Q: What does DFT (r2SCAN) give for the 121Sb Mössbauer spectrum of monoclinic Na3Ag2SbO6 (space group C2/m)?
A: The isomer shift against InSb (Sb) is 7.29 mm/s, the quadrupole coupling (Sb) is -3.82 mm/s, the field gradient Vzz (Sb) is 8.70 ×10²¹ V/m² and the field gradient's asymmetry (Sb) is 0.19.

Q: What does DFT (r2SCAN) give for monoclinic Sr2Pd2Zn (space group C2/c)?
A: The nearest neighbours (Pd–Zn) is 2.61 Å and the nearest neighbours (Sr–Pd) is 3.14 Å.

Q: What does r2SCAN+U shifted to the HSE06 gap give for rhombohedral CsUF6 (space group R-3)?
A: The refractive index at long wavelengths is 1.54, the electronic permittivity is 2.37, the refractive index at 589 nm is 1.55, the birefringence at long wavelengths is 0.021, the birefringence at 589 nm is 0.022 and the Abbe number is 58.

Q: What does DFT (r2SCAN) give for tetragonal Ti2PdPtCu2Al2 (space group P-4m2)?
A: The states at the Fermi level is 0.44 per eV per atom.

Task: estimate the r2SCAN+U result for olivine LiFePO4.
Answer: distance to the next valence band of its spin 0.00 eV

Task: estimate the DFT (r2SCAN) result for YNiGe2 (space group Immm).
Answer: nearest neighbours (Ni–Ge) 2.34 Å, nearest neighbours (Y–Ge) 2.90 Å and nearest neighbours (Y–Ni) 3.10 Å

Q: What does DFT (r2SCAN) give for orthorhombic Ca2MgNi2 (space group Immm)?
A: The elastic constant (C11) is 87.4 GPa, the elastic constant (C12) is 42.2 GPa, the elastic constant (C13) is 42.4 GPa, the elastic constant (C22) is 87.0 GPa, the elastic constant (C23) is 22.3 GPa and the elastic constant (C33) is 75.6 GPa.

Task: estimate the DFT (r2SCAN) result for orthorhombic BaAu3Al2 (space group Cmcm) (remark: metallic, and in good metals electrons carry most of the heat).
Answer: bulk over shear modulus 2.74, longitudinal sound speed 3.47 km/s, transverse sound speed 1.72 km/s, mean sound speed 1.93 km/s, Debye temperature 206 K and minimum lattice thermal conductivity 0.49 W/(m K)

Task: estimate the DFT (r2SCAN) result for Na2UO4 (space group Pbam).
Answer: electron mass (along c) 5.6 m_e and electron mass (along a) 27 m_e

Q: What does DFT (r2SCAN) give for Mg2AuGa (space group P21/m)?
A: The energy of formation is -0.40 eV per atom.

Q: What does r2SCAN+rVV10 shifted to the HSE06 gap give for BaLaMnTe4 (space group P21/m)?
A: The onset of direct absorption at 10 per μm is 0.78 eV and the efficiency of an ideal solar cell 0.5 μm thick by direct absorption is 25.0 %.

Task: estimate the DFT (r2SCAN) result for the 121Sb Mössbauer spectrum of monoclinic CeNiSb2 (space group P2_1/m).
Answer: mean isomer shift against InSb 0.18 mm/s